DFT results

HSE12 predicts that Sr2PtO4 (Imma) (on the lattice of Ca2PtO4) has a calculated band gap of 3.3 eV.

vdW-DF3-opt2 gives ordered InP0.75As0.25 (P3m1, trigonal) (+2.4% uniaxial strain parallel to [0001]) a volume of 27 Å³ per atom.

OFR2 predicts that MgGa2Ge (P4/mmm) (remark: doubtful: it relaxed to a cell whose proportions differ from the given one's by over 8%) has a formation energy of 0.0 eV per atom.

r²SCAN+SOC predicts that ThNa2P2 (P-3m1, trigonal) has an electron effective mass of 0.66 electron masses.

TASK gives Y2ZnSnN4 (Pm) a calculated band gap of 1.0 eV.

DD-RSH-CAM predicts that ordered Ga0.625Al0.375N (R3m, rhombohedral) has a calculated smallest direct gap of 4.106 eV.

r²SCAN+SOC gives CuZnLaCa (P3m1, trigonal) a formation energy of -0.1 eV per atom.

PET-OMat-S (machine-learned potential) gives Ga2CuRh (I-4m2, tetragonal) (in the CoCuGa2 lattice) a lowest optical phonon at the zone centre (negative if imaginary) of 103.2 cm⁻¹.